Simulation summary

non-crystalline SiOCN with 11 atom % H (represented by Si40O40N18C10H14), one HCl molecule, at the minimum-energy site of one simulation cell, centre 2.77 Å from the closest atom of the guest-free glass, closest contact H···O = 1.99 Å | r2SCAN on r2SCAN+rVV10 geometries (remark: not checked against measurements; the glass is a bond-switching model; for the intact gas, which may also react with the glass) | insertion energy (from the gas phase, negative when bound) -0.30 eV
pristine Mo(110) slab, band of the antisymmetric deformation of CH3 bonded to C (2 modes per cell) at the reacting site after the step EtSH → SEt* + H* (EtSH dissociates at a bond to H), cell area 1.1 nm² | DFT-PBEsol (remark: not checked against measurements; the product may have lower forms) | infrared intensity per cell for polarization perpendicular to the surface 3.8 km/mol
aqueous equilibrium [GeCl2(OH)2(H2O)] + Cl⁻ + H⁺ ⇌ [GeCl3(OH)] + 2 H2O | ωB97M-V/SMD//B3LYP-D4 with 12 explicit outer waters (remark: not checked against measurements, and ωB97M-V/SMD's mean absolute error on binding constants is 1.8 log units; a structure keeps a stray imaginary mode) | log10 equilibrium constant (25 °C) -7.6 | standard Gibbs energy of reaction (ΔrG°) at 25 °C 43.3 kJ/mol
clean GaAs(001) beta2(2x4), reaction GaCl3(g) → GaCl2* + Cl* (dissociative adsorption) at the two atoms of one dimer (bare As and bare As), at a top dimer, A_cell = 2.55 nm² | r2SCAN+rVV10 (remark: not checked against measurements) | E_ads of the unreacted molecule (negative = bound) -1.65 eV | reaction energy ΔE, separated reactants → product -0.82 eV
chlorine-terminated silicon (100)-(2×1) with singly capped dimer atoms and 5.1 × 10¹⁴ cm⁻² of fluorine in place of chlorine, recoil ejection of SiF from the surface, SiF group with 3 Si–Si bonds to the solid and its Si at 1.93 Å below the outermost atom, launched as a whole with 8.482 eV along the outward normal, 1.18 nm² surface cell, T = 0 K, single trajectory | r2SCAN molecular dynamics | height gain of the SiF after 103.2 fs 3.55 Å | height gain of the SiF after 126.07 fs 4.00 Å | height gain of the SiF after 155.49 fs 4.52 Å
tetragonal (P42/nmc) HfO2 with Gd on 6.25% of the cation sites and Nb on 6.25% of the cation sites, stress-free, one quasi-random Hf28Gd2Nb2O64 cell | r2SCAN+rVV10 (remark: the tetragonal cell is distorted, and is tetragonal only on average) | mean BEC of Gd 4.06 e | mean BEC of Hf 5.28 e | mean BEC of Nb 5.97 e | mean BEC of O -2.62 e
gallium mononitride, Co interstitial, total magnetization (μB): 3 for q = +2, 2 for q = +1 | HISS (remark: this method missed its lab check) | E(+/2+) - E_VBM 1.40 eV | E_CBM - E(+/2+) 2.66 eV
amorphous SiO2 with 4.1 OH per nm², C atom (in C3H6O; bonded to O and 2 C, and to O of the surface) of reacted acetone (inserted into a surface Si-O bond), coverage 0.69 per nm² | PBEsol ΔSCF on r2SCAN+rVV10 geometries (remark: not checked against measurements; one small patch, and a learned potential made the glass; the surface is metastable, as it has a lower form; other products may be lower) | core-level C 1s binding-energy shift (relative to C bonded to O and 2 C in gaseous acetone) 0.61 eV
reaction Si2H6* → 2 SiH3* on Si-terminated tetragonal MoSi2(112) precovered with 16.9 Si per nm², surface cell area 1.24 nm² | r2SCAN+rVV10//rev-vdW-DF2 (remark: not checked against measurements; the surface itself rearranges; the layer rearranges into a lower form than its reference; the layer has a lower arrangement that the search missed) | ΔE_rxn (species adsorbed separately) -1.66 eV
Nb atom inserted into amorphous Ti37Al27C36, geometry-optimized from the largest cavities, site average | PBEsol on r2SCAN geometries (remark: the same calculation in r2SCAN missed its lab check; a learned potential made the glass; other atoms move most in some hops; single hops understate the barrier to diffusion) | migration barrier of the lowest-energy single hop, relative to its starting site 1.26 eV | E_sol at the TS of the minimum-barrier hop (vs. bulk Nb) 1.12 eV
the transition state of the gas-phase reaction CH3CH2SH + Si(O)(OSiH3)3 → CH2CH2SH + Si(OH)(OSiH3)3, doublet path; second reactant: a molecular model of a non-bridging oxygen, which is an Si-O radical; surface modeled: silica | ωB97X-D3(BJ) | imaginary-mode wavenumber (magnitude) 406 cm^-1 | Hirshfeld charge of the first reactant fragment 0.14 e | net spin population on the first reactant fragment 0.29
pristine ruthenium (0001) substrate, Si atom (in SiH; bonded to H, and to 3 Ru of the surface) of reacted SiH3 (split into SiH (on Ru) and 2 × H (on Ru)), surface concentration Γ = 0.99 nm⁻² | r2SCAN+rVV10 (remark: other products may be lower) | d_Si-H 1.49 Å | minimum Si–Ru bond distance to the substrate 2.34 Å | largest Si(adsorbate)–Ru(surface) bond distance 2.37 Å | height above the topmost non-hydrogen atom of the adsorbate-free surface 1.8 Å